SCAN+rVV10 gives Nb2MoWPt2Al10 (Fmm2) a density of states N(E) averaged over approximately EF ± 0.4 eV of 0.416 states/eV per atom.
PBEsol gives Hf1 Mo1 N6 Zr4 (C2/m) a density of states N(E) averaged over approximately EF ± 0.4 eV of 0.327 states/eV per atom, a modulus of rigidity (Hill average) of 73.14 GPa, a Young's modulus E in the Hill approximation of 192.0 GPa, a Poisson's ratio (Hill) of 0.312, a longitudinal sound speed in the polycrystalline material of 5.922 km s⁻¹ and an aggregate shear-wave velocity VS of 3.093 km s⁻¹.